First-principles data

A two-dimensional crystal of orthorhombic copper(II) telluride (thickness 1 layer) was studied in LDA (remark: doubtful: it includes the strain energy of another functional's geometry), where its formation energy equals 0.01 eV/atom.